thermal ALD of CoSi2 on Si-terminated CoSi2(111) from Co2(CO)8, then SiHCl3, then H2 (doses: 10 Pa for 2 s then 100 Pa for 10 s then 100 Pa for 10 s, with 5 s purges) was studied in a mean-field microkinetic model on RPBE//rev-vdW-DF2 (worse than guessing on published processes) (remark: this model missed its lab check; growth from the precursor alone may be false; the model has no sink for the precursor's carbon, so any that stays limits growth; unlimited, CVD-like growth from an endless supply of gas, off the film's composition), where its net Co growth per cycle at 400 °C equals 7.8 atoms/nm² and its net Si growth per cycle at 400 °C equals 0.00 atoms/nm². Within a mean-field microkinetic model on rev-vdW-DF2 (worse than guessing on published processes), three-step thermal ALD of CoSi with Co(CH2CHCH2)(CO)3, SiCl4 and H2 pulses, in that order, on CoSi(100) with mixed Co–Si termination (doses: 10 Pa for 2 s then 100 Pa for 10 s then 100 Pa for 10 s, with 5 s purges) (remark: this model missed its lab check; growth from the precursor alone may be false; the model has no sink for the precursor's carbon, so any that stays limits growth; unlimited, CVD-like growth from an endless supply of gas, off the film's composition, with solid C favoured) is found to have a net Co growth per cycle at 400 °C of 9.6 atoms/nm² and a net Si growth per cycle at 400 °C of 1.8 atoms/nm².